cubic Sr₈O₇ (Fm3̄m), neutral Sr vacancy, Sr-rich limit by DFT (r2SCAN) -> defect formation energy 1.34 eV
tetragonal Ba₆Zn₂Ta₃WO₁₈ (I4/mmm) by DFT (r2SCAN) -> largest atom-resolved magnetic moment 0.29 Bohr magnetons, magnetization 0.00 T, energy of the lowest non-ferromagnetic order relative to the ferromagnetic state -75 meV per magnetic atom
Cd4Te2SeS (I-42m) by hybrid DFT (HSE06) -> calculated energy band gap 1.38 eV
orthorhombic Hg₂CdTe₂S(100) (Cmc2₁) by r²SCAN+rVV10 -> ionization potential 5.54 eV
orthorhombic HgSiSe₃(100) (Pnma) by DFT (r2SCAN) (remark: perhaps lowered by a distortion) -> γ_surf 0.23 J m⁻²
trigonal Ca₇Cd₂Se₃S₆ (P3̄m1) by r²SCAN+rVV10 -> total magnetic moment per atom 0.00 μB per atom
Ti3TaOs5Ge (P21/m), (103) surface by DFT (r2SCAN) -> γ_surf 2.63 J m⁻²
orthorhombic Ti₂GeO₆ (Pbcn) by DFT (r2SCAN) -> self-trapping energy EST for electrons 0.28 eV, electron polaron level depth (E_CBM − ε_pol) 0.93 eV
orthorhombic AgVO₃ (Cmcm) by DFT (r2SCAN) -> density 4.13 g/cm³, formation energy with respect to competing phases 54 meV per atom, cohesive energy Ec 5.01 eV per atom; vs expt.: AgVO3 (orthorhombic): density = 5200 kg/m³, or 5.2 g/cm³
tetragonal NbMo₇ (P4/mmm) by DFT (r2SCAN) -> total magnetic moment per atom 0.00 μB per atom
rhombohedral ScZr₂TlB₅ (R3̄m) by DFT (r2SCAN) -> cell volume per atom 12.4 Å³ per atom
monoclinic MgVO₂ (P2/c) by DFT (r2SCAN) -> bulk elastic modulus 177 GPa